Calculated properties

borophosphosilicate glass (BPSG) with 3 B and 2 P atoms per 14 Si atoms (Si28B6P4O75 cell), reaction B-O + CH3OH → B-OCH3 + H-O of one molecule with one B-O bond, at one 1.37 Å bond picked for a low transition state, with the attacked B bonded to 3 O, and the leaving O to 1 B and 1 Si at an angle of 125° to the bond / rev-vdW-DF2 on r2SCAN+rVV10 geometries (remark: not checked against measurements; the glass is a bond-switching model) / initial-state energy (molecule next to the bond) referenced to the free gas and the bare glass -0.60 eV
interstitial hydrogen near the interface between amorphous HfO2 and monolayer MoS2, 0.4 Å into the monolayer MoS2 from interface 2, bonded to 1 O at charge +1, bonded to 1 S at charge -1 / r2SCAN+rVV10 (remark: one site in one model; shallow levels aren't counted) / stable net charge for a Fermi energy anywhere between the band edges of the MoS2 monolayer 1 e
structurally rearranged amorphous Si3N4 surface bearing NH2 and NH groups, one impact of a neutral 5 eV Cl atom, incident along the normal, aimed at a point 0.1 Å from the highest Si atom, on a line that passes 0.60 Å from H 0.7 Å above the top and 0.66 Å from N at the top, slab at 0 K, depths below the host's highest atom, negative above it / r2SCAN molecular dynamics (remark: one trajectory, not a mean; a learned potential made the glass) / projectile depth in the 99.2 fs snapshot -0.21 Å / projectile depth in the 115.4 fs snapshot -0.17 Å / projectile depth in the 156.1 fs snapshot -0.17 Å / projectile depth in the 196.1 fs snapshot -0.02 Å / projectile depth in the 236.7 fs snapshot 0.24 Å / projectile depth in the 277.3 fs snapshot 0.38 Å
CuCl(110) slab, ligand transfer Cl* + Hdmae → dmae* + HCl (dmae = 2-dimethylaminoethoxide), which hands dmae to a top Cu atom (originally bonded to 3 Cl), 1.60 nm² cell / r2SCAN+rVV10 (remark: not checked against measurements; the product has a lower form; the whole slab distorted, so it may not be the real surface) / net reaction energy including product desorption, relative to the separated reactants 0.97 eV / energy to desorb the gaseous product 0.49 eV
the aqueous conversion of [TaO(C6H8N3O2)(OH)2] (distorted octahedral, singlet, ligand bound by 1 amine N, 1 carboxyl O and 1 ring N, protonated at ring N) to [TaO(C6H8N3O2)(OH)2(H2O)] (octahedral, singlet, ligand bound by 1 amine N and 1 carboxyl O, protonated at ring N), balanced by liquid water; ligand, in any protonation state: L-histidinate / ωB97M-V/SMD//B3LYP-D4 with no outer waters (remark: not checked against measurements) / ΔG° at 25 °C 19.6 kJ/mol
beta-Ga2O3 (space group C2/m), gold atom occupying a gallium lattice site, charge +1, spin 1/2, on the Ga site with 6 O at a mean 2.00 Å, about C1 symmetry, nucleus: O with 2 Ga at 1.84 to 1.93 Å and 1 Au at 2.18 Å, 2.18 Å from the atom with the most spin / HSE / principal component of A(¹⁷O) with the smallest absolute value -43.5 MHz / intermediate-magnitude principal value of the ¹⁷O hyperfine tensor -43.8 MHz / ¹⁷O principal hyperfine coupling constant (largest in magnitude) -187 MHz / core contribution to the ¹⁷O Fermi contact term 40.4 MHz
gaseous Y(vinyl)3⁻, doublet, anion of: trivinylyttrium / ωB97X-D3(BJ) / shortest center-to-ligand Y-C distance 2.371 Å / longest Y–C distance from the central atom to a ligand 2.396 Å / C-Y-C bond angle (min.) 108 deg / largest C–Y–C bond angle 111 deg
baddeleyite (ZrO2), pair made of a chlorine atom occupying an oxygen lattice site and a lanthanum atom occupying a zirconium lattice site, charge +1, spin 1/2, on the O site with 3 Zr at a mean 2.09 Å, about C1 symmetry, nucleus: O with 3 Zr at 2.03 to 2.18 Å, 2.65 Å from the atom with the most spin / HSE (remark: this charge is never the stable one) / Fermi contact hyperfine coupling a_iso of ¹⁷O -8.11 MHz / ¹⁷O dipolar hyperfine coupling T (A∥ = a_iso + 2T) -7.58 MHz / e²qQ/h for ¹⁷O -0.80 MHz / ηQ 0.55 / spin density integrated over the atom's Voronoi cell 0.042 electrons / spin-up minus spin-down s occupation in the atom's PAW sphere 0.001 electrons
α-cristobalite SiO2(101) with 4.9 single silanols per nm², N atom (in C10H18HfNO; bonded to 2 C and Hf) of the adsorbed product of the step O-Hf(C5H5)(NMe2)2* + iPrOH → O-Hf(C5H5)(NMe2)(OiPr)* + HNMe2 (earlier: HfCp(NMe2)3 binds at O-H and loses NMe2 as HNMe2), coverage 0.61 per nm² / r2SCAN ΔSCF on r2SCAN+rVV10 geometries (remark: not checked against measurements; the product may have lower forms) / N 1s core-level shift (CLS) vs. N bonded to 2 C and Hf in gas-phase CpHf(NMe2)3, averaged over 3 such atoms 0.30 eV / ground-state (initial-state) contribution to the N 1s binding-energy shift relative to N bonded to 2 C and Hf in gaseous HfCp(NMe2)3, averaged over 3 such atoms 0.81 eV / screening contribution to the N 1s binding-energy shift relative to N bonded to 2 C and Hf in cyclopentadienyltris(dimethylamido)hafnium vapour, averaged over 3 such atoms -0.51 eV
amorphous 2:1:2 indium-gallium-zinc oxide, Zn atom (neighbours O at 1.90, 1.96, 2.03 and 2.08 Å; nearest metal Zn at 2.68 Å; 3.79 Å from the defect) at interstitial H (charge +1; as a hydroxyl; nearest metals Zn at 2.4 Å, Zn at 2.5 Å, Zn at 2.5 Å, In at 2.6 Å and In at 3.0 Å) / r²SCAN (remark: such values missed their lab check; a learned potential made the glass; includes a lasting rearrangement of the glass) / C_Q(⁶⁷Zn) 17.5 MHz / asymmetry parameter η of the electric field gradient tensor 0.83
amorphous indium zinc oxide with an atomic In:Zn ratio of 2:1, In atom (bonded to 5 O at 2.02 to 2.19 Å), defect-free, quenched sample 6 / r2SCAN with semicore states (remark: such values missed their lab check, which had only other elements; a learned potential made the glass; the sign means little, as η is near 1) / ¹¹⁵In C_Q 216 MHz
Ru1 Si1 (space group Pm-3m), gallium interstitial migration / optB86b-vdW on r2SCAN geometries (remark: not checked against measurements) / true interstitial energy above the ground-state configuration on a host lattice site 1.15 eV
aqueous cleavage of the Ge-O bond of Ge(GeH3)3-OH (a cluster model of germanium) by water, 3 further explicit waters, in pure water, associative path / ωB97M-V/SMD//B3LYP-D4 (remark: this method missed its lab check; the change with temperature is unreliable) / Gibbs free energy barrier at 80 °C (largest rise from the reactants or any preceding minimum) 115.9 kJ/mol / log10 of the reaction rate per bond in 1/s from the Eyring equation for pure water at 80 °C -4.3 / Gibbs free energy barrier at 160 °C (largest rise from the reactants or any preceding minimum) 129.1 kJ/mol / log10 of the reaction rate per bond in 1/s from the Eyring equation for pure water at 160 °C -2.6
N1 V2 (space group P-31m), bismuth atom occupying a nitrogen lattice site, the lowest of the inequivalent sites, rich limits set by the pure elements or spontaneous vacancies, ignoring other compounds / optB86b-vdW on r2SCAN geometries (remark: not checked against measurements) / Bi impurity formation energy in the V-rich limit, referenced to bulk Bi 7.47 eV / Bi impurity formation energy in the N-rich limit, referenced to bulk Bi 10.75 eV
gaseous CoCl2(tmeda), name: dichloro(tetramethylethylenediamine)cobalt / G0W0@ωB97X-D3(BJ)//ωB97X-D3(BJ) (remark: not checked against measurements) / electron binding energy of occupied level 37, numbered downward from the highest with degenerate levels taken together 20.1 eV / electron binding energy of occupied level 38, numbered downward from the highest with degenerate levels taken together 21.2 eV / electron binding energy of occupied level 39, numbered downward from the highest with degenerate levels taken together 22.6 eV / electron binding energy of occupied level 40, numbered downward from the highest with degenerate levels taken together 22.6 eV / electron binding energy of occupied level 41, numbered downward from the highest with degenerate levels taken together 22.7 eV / electron binding energy of occupied level 42, numbered downward from the highest with degenerate levels taken together 22.8 eV
gas-phase abstraction Sc(Me-amd)Cp2 + CH3 → Sc(CH3NC(CH2)NCH3)Cp2 + CH4, Me-amd: N,N'-dimethylacetamidinate / transition-state theory with Eckart tunneling on ωB97M-V//ωB97X-D3(BJ) (remark: not checked against measurements) / log10 of the per-collision reaction probability at 100 °C in the high-pressure limit -10.2 / log10 of the per-collision reaction probability at 200 °C in the high-pressure limit -9.3 / log10 of the per-collision reaction probability at 300 °C in the high-pressure limit -8.6 / log10 of the per-collision reaction probability at 400 °C in the high-pressure limit -8.1
Al1 Zr1 (space group Cmcm), pair made of interstitial nitrogen and a vacancy on the zirconium sublattice, in a hole beside the vacant site / r²SCAN (remark: not checked against measurements) / formation energy relative to that of another arrangement of the same pair -0.56 eV / ΔEf relative to the most stable N site (Zr-rich limit set by E_f = 0 for a native defect) 3.36 eV / ΔEf relative to the most stable N site (Al-rich limit set by E_f = 0 for a native defect) 2.02 eV / relative formation energy of N (most stable site = 0) at chemical potentials midway between the two limits 2.69 eV
Ge4SeS3 (space group P-1), Si on Se's site, an ordered alloy / DD-RSH-CAM (remark: not converged with the cell's size; a charge may not be stable) / transition level ε(1-/0) measured from the VBM 0.68 eV / transition level ε(1-/0) measured down from the CBM 0.90 eV / transition level ε(2-/1-) measured from the VBM 0.68 eV / transition level ε(2-/1-) measured down from the CBM 0.89 eV
rutile GeO2 (space group P42/mnm), scandium atom occupying a germanium lattice site, charge 0, spin 1/2, about Cs symmetry, nucleus: Ge with 6 O at 1.88 to 1.91 Å, 4.32 Å from the atom with the most spin, mean of 2 alike / DD-PBE0 on HSE06 geometries (remark: the isotropic part lacks core polarization) / isotropic component of the germanium-73 hyperfine tensor 1.35 MHz / b(⁷³Ge) (hyperfine tensor with A∥ = a + 2b) -0.08 MHz
clean RuO2(110), etch step CF4(g) → CF3 (on 1 Ru) + F (on 1 Ru), where the CF3 is held only through its F, with no bond from its C to the surface (CF4 breaking its C-F bond), 1.18 nm² cell / rev-vdW-DF2//r2SCAN+rVV10 (remark: not checked against measurements; its electronic state is in doubt; r2SCAN+rVV10's magnetism here may be an artefact) / E(TS) − E(adsorbed state) 1.45 eV / transition-state energy vs. reactants at infinite separation 1.11 eV / highest overall barrier between any state and a later state on the energy profile 1.47 eV
amorphous gallium zinc oxide with an atomic Ga:Zn ratio of 2:1, O atom (neighbours Ga at 1.86 Å (which has 4 O), Zn at 1.95 Å (3 O), Zn at 2.10 Å (4 O), Zn at 2.13 Å (4 O); 2.48 Å from the defect) at an O vacancy holding one H (charge +1; as H on metal; the missing O was bonded to 2 Ga and 1 Zn; nearest metals Zn at 1.9 Å, Ga at 2.0 Å, Ga at 2.5 Å, Ga at 3.1 Å and Ga at 3.2 Å) / r²SCAN (remark: such values missed their lab check; a learned potential made the glass) / C_Q (e²qQ/h) of ¹⁷O -2.97 MHz / asymmetry parameter η of the electric field gradient tensor 0.61
HfS2, P-3m1 phase, with 5.56% of S replaced by Cl (1.7 × 10^21 cm^-3), bulk layered crystal, periodic array of neutral dopants, at the undoped r2SCAN+rVV10 lattice, no spin-orbit coupling / r2SCAN on r2SCAN+rVV10 geometries (remark: not checked against measurements) / doped-to-undoped band velocity ratio at the Fermi surface, corrected for supercell band folding 0.93 / unfolded-band spectral weight at kF 96 % / projection of the band onto Cl atoms at the Fermi surface 0.8 % / wavefunction weight of the undoped band on the replaced atom at kF 1.4 %
wurtzite ZnO with Na on 16.7% of the cation sites and Y on 16.7% of the cation sites, stress-free, one quasi-random Zn32Na8Y8O48 cell / r2SCAN+rVV10 (remark: not checked against measurements; functionals disagree widely) / electromechanical coupling coefficient k_t² 14.4 %
gaseous Si(OMe)3(dmae), name: (2-dimethylaminoethoxy)trimethoxysilane / G0W0@ωB97X-D3(BJ)//ωB97X-D3(BJ) / electron binding energy of occupied level 7, numbered downward from the highest with degenerate levels taken together 12.7 eV / electron binding energy of occupied level 8, numbered downward from the highest with degenerate levels taken together 13.0 eV / electron binding energy of occupied level 9, numbered downward from the highest with degenerate levels taken together 13.1 eV / electron binding energy of occupied level 10, numbered downward from the highest with degenerate levels taken together 13.9 eV / electron binding energy of occupied level 11, numbered downward from the highest with degenerate levels taken together 14.3 eV / electron binding energy of occupied level 12, numbered downward from the highest with degenerate levels taken together 14.8 eV
reconstructed OH-terminated amorphous InGaZnO4 after addition of HCl at 5.2 per nm², recoil ejection of H2O from the surface, kick along the outward normal to the group H2O as a whole, which has no covalent bonds to the surface and whose O lies 1.08 Å below the highest atom, 1.16 nm² cell at 0 K / r2SCAN molecular dynamics (remark: not checked against measurements; may be off, as the trajectory didn't conserve energy well; a learned potential made the glass) / estimated outward kinetic energy of the ejected H2O after a recoil of 1.122 eV 0.00 eV
interstitial hydrogen in amorphous indium gallium zinc oxide (In:Ga:Zn = 10:1:1), 177-atom sample no. 7 / r2SCAN + transition-state theory (remark: a learned potential made the glass; the activation energy is too high, to judge by measurements) / base-10 logarithm of the defect diffusivity in cm²/s at 100 °C in the +1 charge state -16.7 / base-10 logarithm of the defect diffusivity in cm²/s at 200 °C in the +1 charge state -13.5
HfN (space group Fm-3m), Ca migration by the vacancy mechanism, on Hf's site, paired with a vacancy of Hf / r²SCAN / Bader charge on Ca at the saddle point 1.34 e / local magnetic moment on Ca in the transition state 0 Bohr magnetons / relaxation volume ΔV_rel at the transition state 8.9 Å3 / minimum Ca-N distance at the transition state 2.32 Å
Ni2Si (space group Pnma), Mo migration by the vacancy mechanism, on Ni's site, paired with a vacancy of Ni, axes b < a < c / r²SCAN (remark: this method missed its lab check) / Ea for diffusion at constant cv 1.69 eV
CO2 adsorbed on bare Ta(110), coverage 0.81 per nm², reacted: split into CO (on Ta) and O (on Ta), 1 C-O bond opened / rev-vdW-DF2 (remark: the same calculation in r2SCAN+rVV10 missed its lab check; other products may be lower) / energy change on reactive adsorption of the gas-phase molecule (negative if exothermic) -4.77 eV
THF-loss channel leading to Co(CO)2(NO)⁻ in gas-phase DEA to Co(CO)2(NO)·THF, thf: tetrahydrofuran / B2GP-PLYP-D3(BJ)//ωB97X-D3(BJ) (remark: not checked against measurements) / 0 K thermochemical limit for the reaction -0.84 eV
Al1 C1 Ta2 (space group P63/mmc), calcium atom occupying an aluminum lattice site / PBEsol on r2SCAN geometries (remark: not checked against measurements) / Ca impurity formation energy, referenced to bulk Ca and bulk Al 2.56 eV
diamond-cubic Ge (space group Fd-3m), Co on Ge's site, at the measured lattice, charge 0, spin 1/2, about C3v symmetry, nucleus: Ge with 1 Co at 2.38 Å and 3 Ge at 2.44 to 2.47 Å, 2.38 Å from the atom with the most spin, mean of 3 alike / r2SCAN on HSE06 geometries (remark: may be spin-contaminated) / spin density integrated over the atom's Voronoi cell -0.069 electrons